According to PBEsol, rhombohedral AlIn₂O₆Sc (R3) (uniaxial [11̄00] strain of +3%, laterally clamped) (remark: doubtful: the differences between the cells may be largely numerical noise or rounding) has a hole mass (harmonic mean over directions) of 2.865 m_e. According to PBEsol+D3(BJ), orthorhombic Cl₄MgSr (Cmc2₁) has a hole mass (harmonic mean over directions) of 2.774 m_e. According to PBE, In3Ga2AlN6 (Cm) has a hole mass (harmonic mean over directions) of 0.242 m_e. At the LDA level, monoclinic MoS₅Se₃W₃ (Pm) shows a hole mass (harmonic mean over directions) of 0.819 m_e.